DFT results

Formula	Case	Theory	Result
the second transition state in the aqueous cleavage of the B-O bond of B(OH)2-OSi(OH)3 (a cluster model of borosilicate glass) by H2SO4	3 further explicit waters, etchant at 1 mol/L, its parts already together, associative path; at this point: 2 H transfers	ωB97M-V/SMD//B3LYP-D4	B-O WBO (bond to leaving group) 0.62; IAO net charge q(B) of the central atom 0.88 e; IAO charge on the leaving O -0.80 e
the second transition state in the aqueous cleavage of the B-O bond of B(OH)2-OSi(OH)3 (a cluster model of borosilicate glass) by water (helped by H2PO4⁻)	3 further explicit waters, etchant at 1 mol/L, associative path; at this point: H transfer	ωB97M-V/SMD//B3LYP-D4	B-O WBO (bond to leaving group) 0.81; IAO net charge q(B) of the central atom 0.89 e; IAO charge on the leaving O -0.90 e
the intermediate in the aqueous cleavage of the B-O bond of B(OH)2-OSi(OH)3 (a cluster model of borosilicate glass) by HO2⁻ (keeping its O-O bond)	3 further explicit waters, etchant at 1 mol/L, associative path; at this point: adduct	ωB97M-V/SMD//B3LYP-D4	B-O WBO (bond to leaving group) 0.77; IAO net charge q(B) of the central atom 0.88 e; IAO charge on the leaving O -0.92 e
second transition state in the aqueous cleavage of the B-O bond of B(OH)2-OPO(OH)2 (a cluster model of borophosphosilicate glass) by water (helped by H3PO4)	3 further explicit waters, etchant at 1 mol/L, associative path; at this point: H transfer	ωB97M-V/SMD//B3LYP-D4	B-O WBO (bond to leaving group) 0.71; IAO net charge q(B) of the central atom 0.91 e; IAO charge on the leaving O -0.87 e
first intermediate in the aqueous cleavage of the B-O bond of B(OH)2-OSi(OH)3 (a cluster model of borosilicate glass) by water (helped by H3PO4)	3 further explicit waters, etchant at 1 mol/L, associative path; at this point: adduct	ωB97M-V/SMD//B3LYP-D4	B-O WBO (bond to leaving group) 0.77; IAO net charge q(B) of the central atom 0.89 e; IAO charge on the leaving O -0.89 e
first transition state in the aqueous cleavage of the B-O bond of B(OH)2-OSi(OH)3 (a cluster model of borosilicate glass) by H2O2 (keeping its O-O bond)	3 further explicit waters, etchant at 1 mol/L, associative path; at this point: B-O forms and H transfer	ωB97M-V/SMD//B3LYP-D4	B-O WBO (bond to leaving group) 0.81; IAO net charge q(B) of the central atom 0.88 e; IAO charge on the leaving O -0.90 e; WBI of the forming B–O bond 0.53
the first transition state in the aqueous cleavage of the B-O bond of B(OH)2-OSi(OH)3 (a cluster model of borosilicate glass) by water (helped by F⁻)	3 further explicit waters, etchant at 1 mol/L, associative path; at this point: B-O forms	ωB97M-V/SMD//B3LYP-D4	B-O WBO (bond to leaving group) 0.90; IAO net charge q(B) of the central atom 0.91 e; IAO charge on the leaving O -0.89 e; WBI of the forming B–O bond 0.28
first intermediate in the aqueous cleavage of the B-O bond of B(OH)2-OSi(OH)3 (a cluster model of borosilicate glass) by water (helped by H2PO4⁻)	3 further explicit waters, etchant at 1 mol/L, associative path; at this point: adduct	ωB97M-V/SMD//B3LYP-D4	B-O WBO (bond to leaving group) 0.81; IAO net charge q(B) of the central atom 0.90 e; IAO charge on the leaving O -0.92 e
transition state in the aqueous cleavage of the B-O bond of [BF3-OH]⁻ by HF with H3O⁺	3 further explicit waters, etchant at 1 mol/L, its parts already together, direct path with no adduct; at this point: B-F forms, B-O breaks and H transfer	ωB97M-V/SMD//B3LYP-D4	B-O WBO (bond to leaving group) 0.11; IAO net charge q(B) of the central atom 1.16 e; IAO charge on the leaving O -0.72 e; WBI of the forming B–F bond 0.12
the second intermediate in the aqueous cleavage of the B-O bond of B(OH)2-OSi(OH)3 (a cluster model of borosilicate glass) by water (helped by H2SO4)	3 further explicit waters, etchant at 1 mol/L, its parts already together, associative path; at this point: adduct	ωB97M-V/SMD//B3LYP-D4	B-O WBO (bond to leaving group) 0.55; IAO net charge q(B) of the central atom 0.91 e; IAO charge on the leaving O -0.78 e
third transition state in the aqueous cleavage of the B-O bond of B(OH)2-OSi(OH)3 (a cluster model of borosilicate glass) by H2F3⁻	3 further explicit waters, etchant at 1 mol/L, associative path; at this point: B-O breaks	ωB97M-V/SMD//B3LYP-D4	B-O WBO (bond to leaving group) 0.29; IAO net charge q(B) of the central atom 0.99 e; IAO charge on the leaving O -0.83 e
second transition state in the aqueous cleavage of the B-O bond of BF2-OSi(OH)3 (a cluster model of borosilicate glass) by F⁻	3 further explicit waters, etchant at 1 mol/L, associative path; at this point: H transfer	ωB97M-V/SMD//B3LYP-D4	B-O WBO (bond to leaving group) 0.73; IAO net charge q(B) of the central atom 0.98 e; IAO charge on the leaving O -0.94 e
first transition state for hydrolysis of the B-O bond of the B₂O₃ cluster model B(OH)₂-OB(OH)₂ in aqueous solution	3 further explicit waters, in pure water, associative path; at this point: B-O forms	ωB97M-V/SMD//B3LYP-D4	B-O WBO (bond to leaving group) 0.83; IAO net charge q(B) of the central atom 0.92 e; IAO charge on the leaving O -0.76 e; WBI of the forming B–O bond 0.32
first transition state in the aqueous cleavage of the B-O bond of BF2-OSi(OH)3 (a cluster model of borosilicate glass) by acid hydrolysis with H3O⁺	3 further explicit waters, etchant at 1 mol/L, associative path; at this point: B-O forms and H transfer	ωB97M-V/SMD//B3LYP-D4	B-O WBO (bond to leaving group) 1.02; IAO net charge q(B) of the central atom 1.16 e; IAO charge on the leaving O -0.87 e
the second intermediate in the aqueous cleavage of the B-O bond of B(OH)2-OPO(OH)2 (a cluster model of borophosphosilicate glass) by water	3 further explicit waters, in pure water, associative path; at this point: adduct	ωB97M-V/SMD//B3LYP-D4	B-O WBO (bond to leaving group) 0.68; IAO net charge q(B) of the central atom 0.90 e; IAO charge on the leaving O -0.88 e
second intermediate in the aqueous cleavage of the B-O bond of B(OH)F-OSi(OH)3 (a cluster model of borosilicate glass) by water	3 further explicit waters, in pure water, associative path; at this point: adduct	ωB97M-V/SMD//B3LYP-D4	B-O WBO (bond to leaving group) 0.78; IAO net charge q(B) of the central atom 0.96 e; IAO charge on the leaving O -0.91 e
first transition state in the aqueous cleavage of the B-O bond of [B(OH)2(OOH)-OH]⁻ by H2O2 (keeping its O-O bond)	3 further explicit waters, etchant at 1 mol/L, dissociative path; at this point: B-O breaks and H transfer	ωB97M-V/SMD//B3LYP-D4	B-O WBO (bond to leaving group) 0.26; IAO net charge q(B) of the central atom 0.92 e; IAO charge on the leaving O -0.73 e
first transition state in the aqueous cleavage of the B-O bond of B(OH)2-OSi(OH)3 (a cluster model of borosilicate glass) by acid hydrolysis with H3O⁺	no further explicit waters, etchant at 1 mol/L, associative path; at this point: B-O forms	ωB97M-V/SMD//B3LYP-D4	B-O WBO (bond to leaving group) 0.67; IAO net charge q(B) of the central atom 0.97 e; IAO charge on the leaving O -0.69 e; WBI of the forming B–O bond 0.28
third transition state in the aqueous cleavage of the B-O bond of B(OH)2-OSi(OH)3 (a cluster model of borosilicate glass) by water (helped by acetic acid)	3 further explicit waters, etchant at 1 mol/L, associative path; at this point: B-O breaks	ωB97M-V/SMD//B3LYP-D4	B-O WBO (bond to leaving group) 0.39; IAO net charge q(B) of the central atom 0.90 e; IAO charge on the leaving O -0.80 e
intermediate in the aqueous cleavage of the B-O bond of B(OH)2-OPO(OH)2 (a cluster model of borophosphosilicate glass) by HF with H3O⁺	3 further explicit waters, etchant at 1 mol/L, its parts already together, associative path; at this point: adduct	ωB97M-V/SMD//B3LYP-D4	B-O WBO (bond to leaving group) 0.69; IAO net charge q(B) of the central atom 0.97 e; IAO charge on the leaving O -0.86 e; WBI of the newly formed B–F bond 0.73
intermediate in the aqueous cleavage of the B-O bond of [B(OH)F2-OSiH3]⁻ (a cluster model of borosilicate glass) by HF	3 further explicit waters, etchant at 1 mol/L, dissociative path; at this point: with the bond broken and nothing in its place	ωB97M-V/SMD//B3LYP-D4	B-O WBO (bond to leaving group) 0.09; IAO net charge q(B) of the central atom 1.10 e; IAO charge on the leaving O -0.91 e
second intermediate in the aqueous cleavage of the B-O bond of B(OH)2-OB(OH)2 (a cluster model of B2O3) by acid hydrolysis with H3O⁺	3 further explicit waters, etchant at 1 mol/L, associative path; at this point: adduct	ωB97M-V/SMD//B3LYP-D4	B-O WBO (bond to leaving group) 0.57; IAO net charge q(B) of the central atom 0.93 e; IAO charge on the leaving O -0.62 e
second intermediate in the aqueous cleavage of the B-O bond of B(OH)2-OPO(OH)2 (a cluster model of borophosphosilicate glass) by OH⁻	3 further explicit waters, etchant at 1 mol/L, associative path; at this point: adduct	ωB97M-V/SMD//B3LYP-D4	B-O WBO (bond to leaving group) 0.66; IAO net charge q(B) of the central atom 0.89 e; IAO charge on the leaving O -0.89 e
third transition state in the aqueous cleavage of the B-O bond of B(OH)2-OSi(OH)3 (a cluster model of borosilicate glass) by NH2OH (by its O)	3 further explicit waters, etchant at 1 mol/L, associative path; at this point: B-O breaks	ωB97M-V/SMD//B3LYP-D4	B-O WBO (bond to leaving group) 0.34; IAO net charge q(B) of the central atom 0.91 e; IAO charge on the leaving O -0.82 e
second intermediate in the aqueous cleavage of the B-O bond of B(OH)2-OH by H2O2 (keeping its O-O bond)	3 further explicit waters, etchant at 1 mol/L, associative path; at this point: adduct	ωB97M-V/SMD//B3LYP-D4	B-O WBO (bond to leaving group) 0.53; IAO net charge q(B) of the central atom 0.92 e; IAO charge on the leaving O -0.63 e
intermediate in the aqueous cleavage of the B-O bond of B(OH)2-OB(OH)2 (a cluster model of B2O3) by water (helped by H3PO4)	3 further explicit waters, etchant at 1 mol/L, associative path; at this point: adduct	ωB97M-V/SMD//B3LYP-D4	B-O WBO (bond to leaving group) 0.72; IAO net charge q(B) of the central atom 0.91 e; IAO charge on the leaving O -0.72 e
the intermediate in the aqueous cleavage of the B-O bond of BF2-OSi(OH)3 (a cluster model of borosilicate glass) by HF2⁻	3 further explicit waters, etchant at 1 mol/L, associative path; at this point: adduct	ωB97M-V/SMD//B3LYP-D4	B-O WBO (bond to leaving group) 0.78; IAO net charge q(B) of the central atom 1.05 e; IAO charge on the leaving O -0.92 e
intermediate in the aqueous cleavage of the B-O bond of B(OH)2-OSi(OH)3 (a cluster model of borosilicate glass) by OH⁻ with N(CH3)4⁺	3 further explicit waters, etchant at 1 mol/L, its parts already together, associative path; at this point: adduct	ωB97M-V/SMD//B3LYP-D4	B-O WBO (bond to leaving group) 0.77; IAO net charge q(B) of the central atom 0.85 e; IAO charge on the leaving O -0.90 e
third transition state in the aqueous cleavage of the B-O bond of B(OH)2-OB(OH)2 (a cluster model of B2O3) by HF with H3O⁺	3 further explicit waters, etchant at 1 mol/L, its parts already together, associative path; at this point: B-O breaks	ωB97M-V/SMD//B3LYP-D4	B-O WBO (bond to leaving group) 0.26; IAO net charge q(B) of the central atom 1.01 e; IAO charge on the leaving O -0.68 e
second intermediate in the aqueous cleavage of the B-O bond of B(OH)2-OSi(OH)3 (a cluster model of borosilicate glass) by HF	3 further explicit waters, etchant at 1 mol/L, associative path; at this point: adduct	ωB97M-V/SMD//B3LYP-D4	B-O WBO (bond to leaving group) 0.58; IAO net charge q(B) of the central atom 0.97 e; IAO charge on the leaving O -0.79 e; WBI of the newly formed B–F bond 0.73
first transition state in the aqueous cleavage of the B-O bond of B(OH)F-OSi(OH)3 (a cluster model of borosilicate glass) by OH⁻	3 further explicit waters, etchant at 1 mol/L, associative path; at this point: B-O forms and H transfer	ωB97M-V/SMD//B3LYP-D4	B-O WBO (bond to leaving group) 0.93; IAO net charge q(B) of the central atom 0.99 e; IAO charge on the leaving O -0.90 e; WBI of the forming B–O bond 0.26
third transition state in the aqueous cleavage of the B-O bond of B(OH)2-OSi(OH)3 (a cluster model of borosilicate glass) by water (helped by H2SO4)	3 further explicit waters, etchant at 1 mol/L, its parts already together, associative path; at this point: B-O breaks	ωB97M-V/SMD//B3LYP-D4	B-O WBO (bond to leaving group) 0.38; IAO net charge q(B) of the central atom 0.92 e; IAO charge on the leaving O -0.81 e